Calculated properties

When Ti9MnGe7 (P1, #1) (intermediate defect pair) is calculated with PET-OMat-S (machine-learned potential), the energy change ΔE on forming the pair from isolated defects is 0.144 eV.